Q: What does BLYP+D3(BJ)-ATM give for Sr$_2$PtH$_4$ (strontium platinum hydride) (I4/mmm)?
A: The static dielectric constant is 14.4.

Q: What does DFT-PBEsol give for MgZn$_3$Se$_4$ (magnesium zinc selenide) (P$\bar{4}$3m)?
A: The static dielectric constant is 9.5.